Crystal; System; Theory; Remark; Result
COOH* on hfac-precovered Rh(111) (1.3 hfac/nm²); 1.57 nm² cell, hfac: hexafluoroacetylacetonate; RPBE//rev-vdW-DF2; the same calculation in rev-vdW-DF2 missed its lab check on clean surfaces; ΔE_f (vs. H2O(g), CH4(g), H2(g)) 2.00 eV
CH2CH2I adsorbed on PF3-precovered Mo(110) with 3.6 PF3 per nm²; 1.12 nm² cell; rev-vdW-DF2; this method missed its lab check on clean surfaces; ΔE_f (vs. CH4(g), HI(g), H2(g)) -0.25 eV
Ir(cyclo[CCH2CH2CHCHCH2CH2CH])(C2H5C5H4) adsorbed on Ir(100); -; r2SCAN+rVV10//rev-vdW-DF2; "the same calculation in rev-vdW-DF2 missed its lab check; an adsorbate's ring lies on the surface, and has nearly left its metal"; formation energy relative to Ir(s), CH4(g) and H2(g) 11.84 eV
CH2OH adsorbed on the (10-15) face of ruthenium with an existing adlayer of 1.8 acac/nm²; 1.69 nm² cell, acac: acetylacetonate; RPBE//rev-vdW-DF2; the same calculation in rev-vdW-DF2 missed its lab check on clean surfaces; ΔE_f (vs. CH4(g), H2O(g), H2(g)) 1.12 eV
adsorbed Al(CH3)2 on the mixed Al/Ni-terminated (110) surface of NiAl with an ethylcyclopentadienyl (EtCp) precoverage of 3.0 per nm²; 1.64 nm² cell; r2SCAN+rVV10//rev-vdW-DF2; the same calculation in rev-vdW-DF2 missed its lab check on clean surfaces; formation energy relative to Al(s), CH4(g) and H2(g) 0.90 eV